Computed values

Within PBEsol at r2SCAN's lattice, a complex of a Mg atom occupying a Si lattice site and a P atom occupying a C lattice site in 4H-silicon carbide (P6₃mc, #186) (4H, q = +2, point group C3v) (remark: the ground state's spin is unsure) is found to have a mean separation of the defect's magnesium atom from 3 neighbouring carbon atoms of 2.077 Å.